DFT results

| Compound | Space group | Theory | Theoretical smallest direct gap [eV] |
|---|---|---|---|
| Na3NbO4 | C2/m, no. 12 | HSE06 hybrid DFT | 5.67 |